Simulation summary

Nb5TiC6 (No. 12), neutral V_Nb (site 3 of 3), supercell size: 36 atoms by r2SCAN → average outward breathing displacement of the defect's nearest neighbours 0.048 Å, max. displacement of host atoms 0.117 Å
Rb4RhO4 (C2/m) by r2SCAN → total magnetic moment per atom 0.33 μ_B/atom
Nb4B2SnAs (P-6m2), (11-20) surface, 6.6 Å film by PBEsol → WF 4.07 eV
SrGd2O4 (No. 227), neutral V_Gd, supercell size: 28 atoms by HISS (remark: doubtful) → theoretical widest band gap in the vicinity of the Fermi level 3.809 eV, theoretical HOMO-LUMO energy gap ΔE_HL 0.000 eV, total spin moment m_s of the cell 46 μ_B, largest atomic spin magnetic moment 6.933 μ_B
Ca2Au2Cu (100) surface (No. 71), slab thickness = 4.2 Å by r2SCAN → E_surf 0.91 J/m²
CsSc3Cu2Te6 (No. 12), neutral Sc_Te (next to 3 Cu and 2 Sc), 36-atom supercell, referenced to the pure elements by HSE06 (remark: doubtful: it includes the strain energy of another functional's geometry) → energy of formation 3.90 eV
PdNiGe (No. 129), As_Ni, 1 out of 8 by PBEsol → DOS near E_F (about ±0.4 eV) 0.450 states/eV per atom
Cd3ZnSSe3 (Amm2), Al substituting for Zn, 1 in 4 by SevenNet-0 (machine-learned potential) → energy of substitution -0.61 eV